Simulation summary

Task: estimate the r²SCAN+U result for tetragonal Cr2PaSbO8 in I-4m2.
Answer: conduction-band effective mass 1.00 mₑ

Task: estimate the r²SCAN+rVV10 result for hexagonal potassium tungsten phosphide (K6WP4) in P63mc.
Answer: conduction-band effective mass 2.60 mₑ

Task: estimate the r²SCAN+rVV10 result for monoclinic sodium plutonium tin telluride (NaPuSn2Te4) in P2/m.
Answer: conduction-band effective mass 10.00 mₑ

Q: What does r²SCAN+U+rVV10 give for orthorhombic C4H6FeO6 in P212121?
A: The conduction-band effective mass is 17.00 mₑ.

Q: What does r²SCAN give for clinopyroxene CaMgGe2O6?
A: The conduction-band effective mass is 0.42 mₑ.

Task: estimate the r²SCAN+U+rVV10 result for Tl3CoBr5 in I4/mcm.
Answer: conduction-band effective mass 5.40 mₑ

Q: What does r²SCAN give for K3NaP2O7 in C2221?
A: The conduction-band effective mass is 0.53 mₑ.

Q: What does r²SCAN give for orthorhombic CuNiSbS4 in Imma?
A: The conduction-band effective mass is 0.50 mₑ.

Task: estimate the r²SCAN result for Ba2OsOF6 in Cc.
Answer: conduction-band effective mass 0.50 mₑ

Q: What does r²SCAN+U+rVV10 give for monoclinic WICl3 in C2/m?
A: The conduction-band effective mass is 4.30 mₑ.

Q: What does r²SCAN+U give for cubic rubidium strontium manganese fluoride (Rb4SrMn3F12) in Im-3m?
A: The conduction-band effective mass is 0.50 mₑ.

Q: What does r²SCAN give for hexagonal KCd(CO3)F in P-6c2?
A: The conduction-band effective mass is 0.57 mₑ.

Task: estimate the r²SCAN+rVV10 result for SrMgSbBr in R-3m.
Answer: conduction-band effective mass 0.35 mₑ

Q: What does r²SCAN+rVV10 give for InSiS3 in P-31m?
A: The conduction-band effective mass is 0.24 mₑ.

Task: estimate the r²SCAN+rVV10 result for monoclinic copper zirconium iodide (CuZrI6) in C2.
Answer: conduction-band effective mass 8.50 mₑ

Task: estimate the r²SCAN+rVV10 result for monoclinic C15H16INO3 in P21.
Answer: conduction-band effective mass 8.50 mₑ